Computed values

[GGA-PBE] orthorhombic Li2VCl4 [Cmmm, No. 65]: net spin moment = 0.00 μ_B/atom